Simulation summary

hydroxylated m-ZrO2(-111) slab with 4.5 bridge-bonded OH per nm² of surface, surface Zr atom (bonded to 7 O, and to N of the adsorbate; 1.2 Å below the adsorbate-free surface's top heavy atom) beside the adsorbed product of the step O-H* + SiH2(NEt2)2 → O-SiH2(NEt2)* + HNEt2, θ = 0.75 nm⁻² | r2SCAN ΔSCF on r2SCAN+rVV10 geometries (remark: its lab check passed, but had no case like this; its calibration, in a metal, may not carry over; the product may have lower forms; less sure for a transition metal in a compound) | Zr 3d5/2 XPS binding energy referred to the vacuum level of the surface before adsorption and calibrated to a single measured peak: 186.50 eV